First-principles data

Task: estimate the HSE06 result for Janus 2H MoSSe monolayer (no substrate) with substitutional Ti_Mo (remark: such sites, shapes and spins missed their lab check).
Answer: distance from the Ti atom to its nearest neighbour, S (charge +1) 2.39 Å, Bader charge of the Ti atom (charge +1) 1.69 e, distance from the Ti atom to its nearest neighbour, S (charge 0) 2.39 Å, Bader charge of the Ti atom (charge 0) 1.68 e, net spin moment (charge -1) 1 μB and distance from the Ti atom to its nearest neighbour, S (charge -1) 2.37 Å

Task: estimate the r²SCAN result for interstitial Ti in Zn4SeS3 (P-43m) (an ordered alloy).
Answer: distance from the Ti atom to its nearest neighbour, S (charge +4) 2.26 Å, distance from the Ti atom to its nearest neighbour, S (charge +3) 2.61 Å, distance from the Ti atom to its nearest neighbour, S (charge +2) 2.63 Å and distance from the Ti atom to its nearest neighbour, Zn (charge +1) 2.63 Å